Computed values

* B3-type ZnO with Be at 33.3% cation-site occupancy, relaxed lattice parameters and positions (zero stress), one Zn$_{32}$Be$_{16}$O$_{48}$ SQS, no configurational averaging: r2SCAN+rVV10 (remark: not checked against measurements) lattice constant a 4.282 Å
* hexagonal molybdenum phosphide (MoP) (#187): r2SCAN meta-GGA (remark: not checked against measurements) bulk ballistic conductance per area at 300 K (along [1-210]) 0.600 ×10¹⁵ S/m²
* amorphous Al$_2$O$_3$ film surface carrying 7.2 fluorine atoms per nm², reaction Al* + F* + SiH4(g) → AlH* + SiH3F(g) at a top Al atom (originally bonded to 2 O and 2 F), 1.11 nm² slab cell: rev-vdW-DF2//r2SCAN+rVV10 (remark: not checked against measurements; one patch of a glass that a learned potential made; the surface is metastable, as it has a lower form) reaction energy of the ligand's uptake 0.58 eV
* amorphous Ta2O5 with 4.7 OH per nm², carrying the product of O-H* + Ru(EtCp)2 → O-Ru(EtCp)* + EtCpH, reaction Ru(EtCp)* + H2 → RuH* + EtCpH, 1.27 nm² cell: r2SCAN+rVV10 (remark: not checked against measurements; one patch of a glass that a learned potential made; the slab has a lower form) reaction energy (from the separated reactants to the separated products, with the surface annealed) 4.07 eV
* bare Ru(0001) slab, reaction Ru(chd)(CO)3 → Ru(chd)(CO)2* + CO* (Ru(chd)(CO)3 = tricarbonyl(1,3-cyclohexadiene)ruthenium) at a full inhibitor layer of ethanol (bound by EtOH → C2H5O* + ½ H2; 5.7 per nm²), in-plane cell area 1.57 nm²: rev-vdW-DF2//r2SCAN+rVV10 (remark: not checked against measurements; a spectator ligand has slipped on or left its metal; the inhibitors move aside, over an unknown barrier) reaction energy (from the separated reactants to the adsorbed products) -1.44 eV
* CH$_3$CH$_2$CH$_2$C bound to the Si-terminated (210) face of HfSi (unit cell with b < c < a): RPBE//rev-vdW-DF2 (remark: the same calculation in rev-vdW-DF2 missed its lab check) formation energy (against CH4(g) and H2(g)) 4.00 eV
* gaseous IrI⁺, quartet, cation of: iridium monoiodide: B2GP-PLYP-D3(BJ)//ωB97X-D3(BJ) (remark: the doublet is spin-contaminated, so the true gap may differ much; the ion may have a lower form) electronic energy of the doublet relative to the quartet 0.54 eV
* vacancy-compensated Ga-doped ZrO$_2$ (monoclinic, P21/c) with 12.5% Ga on cation sites and 3.12% vacancies on O sites, relaxed lattice parameters and positions (zero stress), one Zr$_{28}$Ga$_4$O$_{62}$ SQS, no configurational averaging: r2SCAN+rVV10 mean Bader charge of Ga 2.00 e, mean Bader charge of Zr 2.67 e, mean Bader charge of O -1.34 e
* hexagonal gallium nitride, gallium on the nitrogen site, most stable geometry for each charge state: r2SCAN meta-GGA (remark: not checked against measurements) lowest principal value of the elastic dipole (positive if it expands the crystal) (charge -1, Fermi level at the valence band top) 17.9 eV, middle principal value of the elastic dipole (positive if it expands the crystal) (charge -1, Fermi level at the valence band top) 24.9 eV, highest principal value of the elastic dipole (positive if it expands the crystal) (charge -1, Fermi level at the valence band top) 29.4 eV
* amorphous InGaZnO$_4$ cooled from the melt at 270 K/ps, O atom (bonded to 2 In and 2 Zn; 3.71 Å from the defect) at interstitial H (charge -1; as a hydroxyl; nearest metals Ga at 2.4 Å, In at 2.5 Å, Zn at 2.6 Å, In at 2.7 Å and Zn at 2.7 Å): HSE06 on r2SCAN geometries (remark: such values missed their lab check; a learned potential made the glass; it may ionize in a larger cell; metals trap two of the electrons, and in HSE06 such forms are almost never as stable as charge +1; includes a lasting rearrangement of the glass) quadrupole coupling C_Q of ¹⁷O -3.22 MHz
* 3-layer stack of H-MoTe2 in AbA BcB AbA stacking, anion positions in capital letters, lowest atomic plane first: rev-vdW-DF2 with spin-orbit coupling (remark: not checked against measurements) valence band maximum relative to the vacuum above (at K) -4.897 eV, share of the valence band maximum on layer 1 from the bottom 2 %, share of the valence band maximum on layer 2 from the bottom 96 %, share of the valence band maximum on layer 3 from the bottom 2 %, conduction band minimum relative to the vacuum above (at 0.60 of the way from Γ to K) -4.058 eV, share of the conduction band minimum on layer 1 from the bottom 30 %
* reaction Ti(N(CH3)2)Cl* → Ti(N(CH3)2)* + Cl* on N/Ti-terminated TiN(100): rev-vdW-DF2 (remark: this method puts whole depositions too far uphill) reaction energy (each species adsorbed separately) 1.59 eV
* rutile TiO2 (P42/mnm), Al on Ti's site, in the growth that favours it most, with chemical potentials relative to the elements of -6.62 eV for Al and -7.76 eV for Ti: r2SCAN with HSE06 band edges (remark: not checked against measurements) formation energy with Fermi level at valence band top (charge -1) 2.09 eV, formation energy with Fermi level in mid gap 0.40 eV
* gaseous AlFI2⁻, doublet, anion of: fluorodiiodoaluminium: ωB97X-D3(BJ) harmonic wavenumber (mode 1 of 6 in ascending order) 60 cm-1, harmonic wavenumber (mode 2 of 6 in ascending order) 133 cm-1, harmonic wavenumber (mode 3 of 6 in ascending order) 162 cm-1, harmonic wavenumber (mode 4 of 6 in ascending order) 286 cm-1, harmonic wavenumber (mode 5 of 6 in ascending order) 329 cm-1, harmonic wavenumber (mode 6 of 6 in ascending order) 735 cm-1
* MFM capacitor at V = 0 (film: Pca21 Hf$_{0.5}$Zr$_{0.5}$O$_2$ (001), both electrodes: Mo (110)), 8 cation planes, ordered cation sublattice, film's in-plane lattice imposed on bcc Mo, abrupt monodomain model, P taken from the cubic fluorite reference, top-interface F excess of 1/2 per topmost cation: TASK on r2SCAN+rVV10 geometries (remark: not checked against measurements; such voltages were far off in lab checks, mostly with the wrong sign) built-in voltage (top electron barrier minus bottom, at zero displacement field) 0.00 V
* aqueous reaction in which water splits the Si-O bond of SiF$_3$-OPO(OH)$_2$ (a molecular model of phosphosilicate glass), associative route in pure H₂O, 3 explicit waters in addition to the reactants: LC-ωPBE-D3(BJ)/SMD//B3LYP-D4 (remark: this method missed its lab check; the change with temperature is unreliable) log10 of the Eyring rate per bond in s⁻¹ (80 °C, in pure water) 9.3, log10 of the Eyring rate per bond in s⁻¹ (160 °C, in pure water) 10.0